Simulation summary

Q: What does r2SCAN give for ZrNaPO₅ in C2/c (+3.6% biaxial strain in the (001) plane)?
A: The median energy of optical transitions is 10.21 eV, the strain energy is 15.78 meV atom⁻¹ and the mean biaxial stress (tension positive) is 5.516 GPa.

Q: What does SG4 give for Au2In2S3Te in C2?
A: The volume per atom is 25.0 Å³/atom.